DFT results

crystal & symmetry & system & theory & remark & result \\
\hline
diamond (C) & - & complex formed by substitutional boron and substitutional boron, charge -1, spin 1/2, about D3d symmetry, nucleus: C with 4 C at 1.54 Å, 4.95 Å from the atom with the most spin, mean of 6 alike & r2SCAN on HSE06 geometries & - & net unpaired spin inside the atomic Voronoi polyhedron 0.004 electrons \\
tetragonal TiSrO3 & No. 140 & gold-for-titanium substitution, charge -2, spin 1/2, about C1 symmetry, nucleus: Ti with 6 O at 1.81 to 2.03 Å, 3.92 Å from the atom with the most spin & r2SCAN on HSE06 geometries & this charge is never the stable one; some of the distortion may be the host's own & net unpaired spin inside the atomic Voronoi polyhedron 0.028 electrons \\
A-type La2O3 & - & germanium-for-lanthanum substitution, charge -2, spin 1/2, about C1 symmetry, nucleus: Ge with 2 O at 1.94 to 1.98 Å and 1 La at 3.25 Å, part of the defect and with the most spin & PBEsol on HSE06 geometries & this charge is never the stable one & net unpaired spin inside the atomic Voronoi polyhedron 0.431 electrons \\
monoclinic HfO2 & P21/c & Ti on Hf's site next to Zr on Hf's site, charge -2, spin 1, about C1 symmetry, nucleus: Hf with 7 O at 2.05 to 2.27 Å, 3.39 Å from the atom with the most spin & r2SCAN on HSE06 geometries & - & net unpaired spin inside the atomic Voronoi polyhedron 0.016 electrons \\
4H-SiC & P63mc & Hg on Si's site, 4H polytype, charge 0, spin 1, on the hexagonal site of Si, about Cs symmetry, nucleus: C with 3 Si at 1.84 to 1.86 Å and 1 Hg at 2.19 Å, 3.54 Å from the atom with the most spin, mean of 2 alike & r2SCAN on HSE06 geometries & - & net unpaired spin inside the atomic Voronoi polyhedron 0.362 electrons \\
zircon-type HfSiO4 & - & yttrium-for-hafnium substitution, charge 0, spin 1/2, about C1 symmetry, nucleus: Y with 8 O at 2.21 to 2.39 Å, part of the defect, 4.8 Å from the atom with the most spin & HSE06 & the defect's images may have set the spin's place & net unpaired spin inside the atomic Voronoi polyhedron 0.002 electrons; p-projected spin magnetization within the atom's PAW sphere 0.003 electrons; d contribution to the site's PAW-sphere spin magnetisation 0.001 electrons \\
monoclinic ZrO2 & No. 14 & complex formed by interstitial oxygen and a niobium-for-zirconium substitution, charge -2, spin 1/2, about C1 symmetry, nucleus: Zr with 8 O at 2.08 to 2.52 Å, 3.39 Å from the atom with the most spin & r2SCAN on HSE06 geometries & - & net unpaired spin inside the atomic Voronoi polyhedron 0.006 electrons \\
diamond cubic Si & No. 227 & complex formed by fluorine in an interstitial position and substitutional tellurium, charge 0, spin 1/2, about C3v symmetry, nucleus: Si with 4 Si at 2.35 to 2.36 Å, 5.79 Å from the atom with the most spin, mean of 6 alike & PBEsol on HSE06 geometries & the cell is far too small for this state; sensitive to the k-mesh & net unpaired spin inside the atomic Voronoi polyhedron 0.006 electrons \\
HfZrO4 & Pc & Sr on Hf's site next to W on Hf's site, polar orthorhombic phase, Hf and Zr in alternate (001) planes, charge +1, spin 1/2, about C1 symmetry, nucleus: W with 7 O at 1.77 to 2.30 Å, part of the defect, 3.77 Å from the atom with the most spin & PBEsol on HSE06 geometries & this charge is never the stable one & net unpaired spin inside the atomic Voronoi polyhedron -0.001 electrons \\
sinoite (Si2N2O) & - & cobalt-for-silicon substitution, charge +1, spin 3, about C1 symmetry, nucleus: Si with 1 O at 1.63 Å and 3 N at 1.71 Å, 3.18 Å from the atom with the most spin & DD-PBE0 on HSE06 geometries & - & net unpaired spin inside the atomic Voronoi polyhedron 0.010 electrons \\
α-GaN & - & complex formed by fluorine in an interstitial position and a manganese-for-gallium substitution, charge +2, spin 1/2, about Cs symmetry, nucleus: F with 2 Ga at 1.91 Å and 1 N at 2.04 Å, part of the defect, 3.1 Å from the atom with the most spin & r2SCAN on HSE06 geometries & may be spin-contaminated & net unpaired spin inside the atomic Voronoi polyhedron -0.040 electrons \\
zinc-blende GaP & No. 216 & complex formed by a silicon-for-gallium substitution and a nitrogen-for-phosphorus substitution, charge 0, spin 1/2, about Cs symmetry, nucleus: Ga with 4 P at 2.35 to 2.42 Å, 4.08 Å from the atom with the most spin & DD-PBE0 on HSE06 geometries & probably depends on the cell's size & net unpaired spin inside the atomic Voronoi polyhedron 0.013 electrons \\
cubic InP & No. 216 & silicon-for-phosphorus substitution, charge 0, spin 1/2, about Cs symmetry, nucleus: In with 4 P at 2.56 to 2.57 Å, 6.47 Å from the atom with the most spin, mean of 2 alike & PBEsol on HSE06 geometries & sensitive to the k-mesh & net unpaired spin inside the atomic Voronoi polyhedron 0.007 electrons \\
low quartz (SiO2) & - & complex formed by copper in an interstitial position and a tin-for-silicon substitution, charge +2, spin 1/2, about C1 symmetry, nucleus: Sn with 4 O at 1.86 to 2.00 Å, part of the defect, 2.98 Å from the atom with the most spin & DD-PBE0 on HSE06 geometries & - & net unpaired spin inside the atomic Voronoi polyhedron 0.000 electrons \\
wurtzite AlN & No. 186 & nickel-for-aluminum substitution, charge 0, spin 3/2, about C3v symmetry, nucleus: Ni with 4 N at 1.93 to 1.95 Å, part of the defect and with the most spin & r2SCAN on HSE06 geometries & - & net unpaired spin inside the atomic Voronoi polyhedron 1.857 electrons \\
diamond-cubic Ge & - & zinc in an interstitial position, at the measured lattice, charge +1, spin 1/2, about Td symmetry, nucleus: Ge with 4 Ge at 2.45 to 2.51 Å and 1 Zn at 2.87 Å, 2.87 Å from the atom with the most spin, mean of 6 alike & DD-PBE0 on HSE06 geometries & probably depends on the cell's size & net unpaired spin inside the atomic Voronoi polyhedron 0.011 electrons \\